Calculations on an O atom (bonded to 1 In, 2 Ga and 1 Zn at 1.84 to 2.27 Å) in amorphous In-Ga-Zn oxide (In:Ga:Zn = 1:4:1) (defect-free, quenched sample 5) with r2SCAN with semicore states (remark: such values missed their lab check; a learned potential made the glass) yield a ¹⁷O quadrupole coupling constant (C_Q) of -2.85 MHz.